Q: What does HISS give for a Ru atom occupying a Cd lattice site in zinc blende CdTe (F-43m) (spin magnetic moments of 0 and 1 μB in charge states +2 and +1, respectively) (remark: from an extrapolated curve; such barriers missed their lab check, and real ones can be far lower)?
A: The classical electron-capture energy barrier from the crossing of the configuration-coordinate curves, initial charge +2 is 1.56 eV.

Task: estimate the r2SCAN+rVV10 result for a restructured fluorinated hexagonal-La2O3(0001) slab with F, after HF adsorption at 5.0 per nm² (surface unit cell of 1.20 nm²) (remark: a rebuilt layer, which a real surface needn't reach; from a provisional projection).
Answer: mean back-bond ICOHP before the modification step for surface lanthanum that takes up 2 added F (only bonds to fluorine and oxygen that remain intact) -3.11 eV and post-modification mean ICOHP of intact back-bonds to F and O at surface La sites with 2 added F -2.54 eV

Task: estimate the ωB97X-D3(BJ) result for the transition state for the gas-phase ligand-exchange reaction WO(CH3)2F2 + Al(CH3)3 → WO(CH3)3F + Al(CH3)2F (reaction step 2 of 2 on the singlet potential energy surface).
Answer: r(W–F) of the scissile bond 2.47 Å, tungsten-fluorine bond order from Mayer analysis for the bond that the reaction breaks 0.16, r(Al–C) of the scissile bond 2.94 Å, aluminum-carbon bond order from Mayer analysis for the bond that the reaction breaks 0.10, tungsten–carbon distance for the bond that the reaction forms 2.18 Å and Mayer bond order of the W–C bond formed in the reaction 0.97

Task: estimate the r2SCAN+rVV10 result for the reaction Si-C + H2S → Si-SH + H-C of one molecule with one Si-C bond in SiOCN glass (H atomic fraction 11%, model stoichiometry Si40O40N18C10H14) (at one 1.98 Å bond picked for a low transition state and for a low product, with the attacked Si bonded to 2 O, 1 N and 1 C, and the leaving C to 2 H and 2 Si at angles of 97°, 109° and 140° to the bond, before the molecule comes) (remark: the glass is a bond-switching model).
Answer: net charge on the attacked Si by Bader partitioning 3.04 e and Bader charge on the leaving C atom -1.33 e

Q: What does PBEsol on HSE06 geometries give for a complex of a Nb atom occupying a Hf lattice site and a vacancy on the O sublattice in baddeleyite-type HfO2 (charge -2, spin 1/2, on the O site with 4 Hf at a mean 2.20 Å, about C1 symmetry, nucleus: Hf with 6 O at 2.07 to 2.26 Å, 3.14 Å from the atom with the most spin)?
A: The spin density integrated over the atom's Voronoi cell is 0.033 electrons.

Q: What does optB88-vdW//rev-vdW-DF2 give for the Rh(100) surface reaction cyclo[CH(O)CHCH2CH2CHCH]* → 1,3-cyclohexadiene* + O* (chd: 1,3-cyclohexadiene) (remark: not checked against measurements)?
A: The reaction energy for separately adsorbed reactants and products is -0.60 eV.

Q: What does r2SCAN+rVV10 give for MoCl5 on 1 ML Cl-capped Si(111) (one Cl atop each top Si) (coverage 0.87 × 10¹⁴ cm⁻², molecular state) (remark: the gap nearly closes, so it's sensitive to the cell and method)?
A: The adsorption-induced deformation energy of the surface is 0.00 eV, the ΔE_def of the adsorbate is 0.00 eV, the adsorbate-surface interaction energy E_int at the adsorbed geometry is -0.37 eV, the non-local dispersion part of the adsorption energy is -0.28 eV, the change in zero-point vibrational energy on adsorption is 0.01 eV and the highest adsorbate harmonic frequency is 445 cm-1.

Task: estimate the transition-state theory on r2SCAN+rVV10 result for the etch step (*Ge)(*GeH)(*Si)Si(OH) + HF(g) + HF(g) → (*Ge)(*GeH)(*Si)SiF + HF(g) + H2O(g) (HF replacing OH, with a second HF as the proton's relay) on Si0.5Ge0.5(100), with OH on each dimer's Si and H on its Ge, on alternate sides of the row (at a site where one Si atom starts bonded to O at 1.66, Si at 2.37, Ge at 2.39, Ge at 2.46 Å, 1.22 nm² cell) (remark: this method missed its lab check on barriers; one random arrangement of the alloy).
Answer: log10 of the surface reaction rate constant in s⁻¹ at 25 °C, from the adsorbed state 0.2, log10 of the surface reaction rate constant in s⁻¹ at 250 °C, from the adsorbed state 5.0 and log10 of the surface reaction rate constant in s⁻¹ at 600 °C, from the adsorbed state 7.6